Calculated properties

According to MS-PBEl, intermetallic Ti₃In (space group Pmmn) (remark: doubtful: it includes the strain energy of another functional's geometry) has a formation energy of -0.18 eV per atom.

At the rev-vdW-DF2 level, intermetallic PdAgZn₂ (space group Fm3̄m) (remark: doubtful: it includes the strain energy of another functional's geometry) shows a formation energy of -0.28 eV per atom.